First-principles data

When rutile TiO2 ((111) film strained 50% of the way to the lattice of WO2, space group C2/c, the ideal rutile cell's axes a ≤ b) is calculated with PBEsol on r2SCAN+rVV10 geometries (remark: this method missed its lab check), the clamped-ion permittivity ε_∞,a is 6.79, the electronic dielectric constant ε_∞ along b is 6.79 and the optical dielectric constant along the c axis is 8.50.
We ran harmonic transition-state theory on rev-vdW-DF2 on the reaction CH3CH(CH3)NCHCNC(CH3)CH3* + O* → CH3CH(CH3)NCHCNC(CH2)CH3* + OH* on Ni(111) (remark: this method missed its lab check on barriers) and found that its log₁₀(k_1/s⁻¹), forward step, per site with θ = 1 for each adsorbed reactant, T = 200 °C is 4.8, its log₁₀(k_1/s⁻¹), forward step, per site with θ = 1 for each adsorbed reactant, T = 300 °C is 6.1, its log₁₀(k_1/s⁻¹), forward step, per site with θ = 1 for each adsorbed reactant, T = 400 °C is 7.0 and its common logarithm of the rate constant of the back reaction in s⁻¹ per site, at 300 °C and unit coverages is 8.7.
We ran r2SCAN+rVV10 on the reaction MoF6 → MoF5* + F* (with one of the surface's OH pulled off it and onto the Mo, so that the unit has no bond to the surface) on amorphous MoO3 with 4.1 OH per nm² (a model of molybdenum's native oxide) (1.46 nm² cell) (remark: this method missed its lab check on barriers; from a constrained structure, not a true saddle; one patch of a glass that a learned potential made) and found that its activation energy from the adsorbed state is 0.33 eV and its E_TS relative to the separated reactants is -0.17 eV.
When the gas-phase reaction Al(N(CH3)2)2Cl → Al(N(CH3)2)Cl + N(CH3)2 is calculated with optB88-vdW//PBE0-D3(BJ) (remark: not checked against measurements), the ΔH_r(T = 298 K) is 353.4 kJ mol⁻¹.
When one CO molecule in a-SiO2 with a low mass density (single-cell bottleneck, ring: 10 Si + 10 O, centre to nearest atom of unperturbed glass: 2.86 Å, shortest contact: O–O 2.92 Å) is calculated with PBE0-D3(BJ) on r2SCAN+rVV10 geometries (remark: not checked against measurements; the glass is a bond-switching model), the activation energy for permeation, from the gas phase to the top of the easiest path through the glass is -0.17 eV and the percolation barrier for diffusion through the glass, measured from the deepest site is 0.15 eV.
We ran r²SCAN on the 12 O atoms (those within 4 Å of the defect) at an O vacancy (charge 0; the missing O was bonded to 3 In and 1 Zn; nearest metals Zn at 1.6 Å, In at 2.0 Å, In at 2.3 Å, In at 2.5 Å and Zn at 3.0 Å) in InGaZnO4 (amorphous) (remark: not checked against measurements; a learned potential made the glass) and found that its average O 1s XPS binding-energy shift (initial-state approximation, referenced to the same atoms without the defect) is 0.06 eV.
When the Σ43 (556)[1-10] symmetric tilt grain boundary in bcc Mo is calculated with RPBE (remark: not checked against measurements), the work of separation is 3.80 J/m².
We ran B2GP-PLYP-D3(BJ)//ωB97X-D3(BJ) on the gas-phase dissociation SiMe3(NHSiMe3) → SiMe2(NHSiMe3) + CH3 (remark: not checked against measurements) and found that its dissociation energy at 0 K is 3.84 eV.